Simulation summary

compound  case  theory  remark  magnetic moment within the departing fragment's atomic spheres (at 167.8 fs) [μB]  magnetic moment within the departing fragment's atomic spheres (at 214.3 fs) [μB]  magnetic moment within the departing fragment's atomic spheres (at 274.3 fs) [μB]  magnetic moment within the departing fragment's atomic spheres (at 332.8 fs) [μB]  magnetic moment within the departing fragment's atomic spheres (at 424.3 fs) [μB]  magnetic moment within the departing fragment's atomic spheres (at 487.3 fs) [μB]
hydroxylated monoclinic HfO2(001), with 7.6 bridging OH per nm², then modified (OH replaced by Br: 5.7 per nm²)  recoil ejection of HfBr from the surface, kick along the outward normal to the group HfBr as a whole with ligands that it shared with its neighbours, which has 4 Hf-O, 1 Hf-Br and 1 Br-Hf bonds to the surface and whose Hf lies 2.67 Å below the highest atom, 1.06 nm² cell at 0 K, one trajectory after a recoil of 15.82 eV, the departing fragment being the kicked atoms with any ligands that hung on them, less any that have broken away  r2SCAN molecular dynamics  may be off, as the trajectory didn't conserve energy well  0.00  0.00  0.00  0.00  0.00  0.00